At the scalar-relativistic r²SCAN level, an isolated neutral In–Sb atom pair (lowest electronic state found, classical scattering by the repulsive part of the potential, In striking Sb at rest, by laboratory energy) (remark: not checked against measurements) shows an elastic stopping cross section at 194 eV of 528 eV Å², an elastic stopping cross section at 583 eV of 1050 eV Å², an elastic stopping cross section at 1943 eV of 1990 eV Å² and an elastic stopping cross section at 5829 eV of 3230 eV Å².

According to scalar-relativistic r²SCAN, an isolated pair of neutral Kr and Tl atoms (lowest electronic state found, classical scattering by the repulsive part of the potential, Kr striking Tl at rest, by laboratory energy) (remark: not checked against measurements) has an elastic stopping cross section at 141 eV of 319 eV Å², an elastic stopping cross section at 423 eV of 604 eV Å², an elastic stopping cross section at 1410 eV of 1140 eV Å² and an elastic stopping cross section at 4230 eV of 1870 eV Å².

According to scalar-relativistic r²SCAN, an isolated pair of neutral Co and Bi atoms (lowest electronic state found, classical scattering by the repulsive part of the potential, Co striking Bi at rest, by laboratory energy) (remark: not checked against measurements) has an elastic stopping cross section at 128 eV of 209 eV Å², an elastic stopping cross section at 385 eV of 403 eV Å², an elastic stopping cross section at 1282 eV of 748 eV Å² and an elastic stopping cross section at 3846 eV of 1240 eV Å².

At the scalar-relativistic r²SCAN level, an isolated neutral Ba–W atom pair (lowest electronic state found, classical scattering by the repulsive part of the potential, Ba striking W at rest, by laboratory energy) (remark: not checked against measurements) shows an elastic stopping cross section at 175 eV of 491 eV Å², an elastic stopping cross section at 524 eV of 966 eV Å², an elastic stopping cross section at 1747 eV of 1860 eV Å² and an elastic stopping cross section at 5241 eV of 3140 eV Å².